Computed values

amorphous 1:3:6 indium-gallium-zinc oxide, O atom (neighbours Zn at 1.93 Å (which has 4 O), Zn at 1.96 Å (4 O), Zn at 1.99 Å (4 O), Zn at 2.04 Å (4 O)), quenched sample no. 6, free of defects by HSE06 ΔSCF on r²SCAN geometries (remark: not checked against measurements; a learned potential made the glass) => ΔE_B(O 1s) with respect to the pristine-film O average 0.08 eV
structural model 2 of GeO2 on (001)-oriented Ge, O atom (bonded to 2 Ge at 1.75 Å with an angle of 123°; 3.7 Å from the defect's centre; 1.8 Å into the amorphous GeO2 from the interface) at a Ge dangling bond (backed by three Ge) (charge 0; spin moment 1 μB; at the interface) in a stack by r²SCAN ΔSCF on HSE06 geometries (remark: atoms' shifts narrowly missed their lab check; one small model of the interface; the mean of any spin-split line) => O 1s chemical shift from the average binding energy in the bulk-like region of the amorphous GeO2 in the absence of the defect -0.68 eV
amorphous oxide of Ga and Zn in the atomic ratio 1:1, O atom (neighbours Ga at 1.88 Å (which has 4 O), Zn at 1.97 Å (4 O), Ga at 2.00 Å (6 O)), quenched sample no. 7, free of defects by LAK ΔSCF on r²SCAN geometries (remark: not checked against measurements; a learned potential made the glass) => ΔE_B(O 1s) with respect to the pristine-film O average -0.08 eV
amorphous oxide of In and Ga in the atomic ratio 1:1, O atom (neighbours Ga at 1.83 Å (which has 3 O), Ga at 1.86 Å (4 O), In at 2.31 Å (6 O); 2.58 Å from the defect) at an O vacancy holding one H (charge -1; as H on metal; the missing O was bonded to 1 In and 2 Ga; nearest metals Ga at 1.7 Å, In at 2.0 Å, Ga at 3.0 Å, Ga at 3.5 Å and Ga at 3.5 Å) by HSE06 ΔSCF on r²SCAN geometries (remark: not checked against measurements; a learned potential made the glass; it may ionize in a larger cell; metals trap two of the electrons, and in HSE06 such forms are almost never as stable as charge +1; includes a lasting rearrangement of the glass; without the cell's charged background, about 0.2 eV higher per unit of positive charge) => ΔE_B(O 1s) with respect to the pristine-film O average 0.59 eV